Computed values

Formula & Space group & System & Functional & Remark & Result \\
\hline
amorphous In-Ga oxide (In:Ga = 1:2) & - & O atom (bonded to 3 Ga; 3.43 Å from the defect) at an O vacancy holding one H (charge -1; as H on metal; the missing O was bonded to 1 In and 3 Ga; nearest metals Ga at 1.7 Å, Ga at 1.9 Å, Ga at 2.2 Å, In at 2.5 Å and Ga at 3.4 Å) & HSE06 on r2SCAN geometries & such values missed their lab check; a learned potential made the glass; it may ionize in a larger cell; metals trap two of the electrons, and in HSE06 such forms are almost never as stable as charge +1 & C_Q(¹⁷O) 4.27 MHz \\
gas-phase dissociation AsMe2(NHtBu) → AsMe2 + NHtBu & - & - & r2SCAN-D4//ωB97X-D3(BJ) & not checked against measurements & bond cleavage energy at 0 K 2.47 eV \\
polar orthorhombic HfO2 & Pca2_1 & complex of a vacant O site and Sc incorporated on the Hf sublattice, in its lowest form at each charge & DD-r2SCAN & not checked against measurements & relaxation volume in charge state +1 with the Fermi level at the valence band maximum 0.3 Å^3; relaxation volume of the defect with charge +1, electron chemical potential at the CBM 2.2 Å^3; dΔE_f/dε for (001) in-plane biaxial strain (positive in tension), q = +1, εF = 0 at the VBM 49 meV/%; strain coefficient of the formation energy for uniaxial stress along [100], tension positive, charge state q = +1, EF = VBM 11 meV/% \\
α-Al2O3 & R-3c & C on O's site next to N on O's site, charge +1, C1 symmetry, local vibrational mode: the only one, mainly a stretch of N-C & r²SCAN & the ground state's spin is unsure & kinetic energy distribution (KED) fraction for the C atom in the defect 0.57; kinetic energy distribution (KED) fraction for the N atom in the defect 0.42; polar angle θ of the displacement relative to c (defect C) 36 ° \\
amorphous In-Ga-Zn oxide (In:Ga:Zn = 2:3:1) & - & O atom (of a hydroxyl; neighbours In at 2.09 Å (which has 6 O), Ga at 2.15 Å (5 O), In at 2.29 Å (6 O); H at 0.978 Å; 0.98 Å from the defect) at interstitial H (charge +1; as a hydroxyl; nearest metals Ga at 2.5 Å, In at 2.6 Å, Ga at 2.7 Å, In at 2.9 Å and Ga at 2.9 Å) & r²SCAN & not checked against measurements; a learned potential made the glass; without the cell's charged background, about 0.2 eV higher per unit of positive charge; with the core hole its sign may differ & O 1s XPS binding energy shift (initial-state approximation) referenced to the mean of all O sites in the defect-free film 0.91 eV; initial-state O 1s core-level binding energy shift relative to the same atom in the defect-free structure 0.61 eV \\
B3-type GaN with Cr at 16.7% cation-site occupancy & - & stress-free, one quasi-random Ga40Cr8N48 cell & HSE06 on r2SCAN+rVV10 geometries & this method missed its lab check; a structure has almost no gap, so the k-mesh may be too coarse & calculated bandgap energy (counting any defect levels) 1.3 eV \\
VN & P-6m2 & In migration by the vacancy mechanism, starting from In on N's site and a vacancy of N, whose lowest pair has In moved to V's site, rich limits set by the pure elements or spontaneous vacancies, ignoring other compounds & r²SCAN & this method missed its lab check; a structure wasn't relaxed in its final electronic state; an upper bound; diffusion in real samples may be far faster & Ea for diffusion, equilibrium cv, V-rich 3.83 eV; Ea for diffusion, equilibrium cv, N-rich 6.54 eV \\
rutile SnO2 & P4_2/mnm & Cr incorporated on the Sn sublattice, charge -1, spin 3/2, about D2h symmetry, nucleus: Sn with 6 O at 2.04 to 2.09 Å, 3.15 Å from the atom with the most spin, mean of 2 alike & PBEsol on HSE06 geometries & not a gapped ground state in this method & integrated spin magnetization in the atom's Voronoi volume 0.011 electrons \\
Hf1 O4 Zr1 & Pc & Au incorporated on the Hf sublattice, net spin 0 μB at charge +1 and 1 μB at charge 0 & HISS & such values missed their lab check & classical (Franck-Condon) emission energy for radiative electron capture at charge +1 2.82 eV; vertical optical ionization energy, electron to the conduction band, initial charge state 0 6.39 eV \\
dried a-SiO2 with strained, exposed Si atoms and 1.4 free OH groups per nm² & - & N atom (bonded to 2 C and Si, and to Si of the surface) of intact adsorbed SiH(NMe2)3, coverage 0.69 per nm² & HSE06 ΔSCF on r2SCAN+rVV10 geometries & not checked against measurements; one small patch, and a learned potential made the glass; the surface is metastable, as it has a lower form; at best metastable, as a reacted form is lower & ΔEB(N 1s) relative to gas-phase 3DMAS (N bound to 2 C and Si) 2.51 eV \\
C-type Y2O3 & - & Ni incorporated on the Y sublattice, on the Y site with 6 O neighbours at a mean 2.28 Å, net spin 2 μB at charge -1 and 1 μB at charge -2, in a metastable form at charge -1 & HSE06 & one vibration describes it poorly; such barriers missed their lab check, and real ones can be far lower & classical electron capture barrier at charge -1 from the configuration coordinate diagram 0.04 eV; Marcus electron-capture barrier, q = -1 0.02 eV \\
bare (101) surface of anatase TiO2 & - & C atom (bonded to H and 2 C) of intact adsorbed hexafluoroacetylacetone (enol), coverage 0.86 per nm² & HSE06 ΔSCF on r2SCAN+rVV10 geometries & not checked against measurements; at best metastable, as a reacted form is lower & chemical shift ΔEb of the C 1s binding energy relative to the C site bonded to H and 2 C in gas-phase hfacH -1.97 eV \\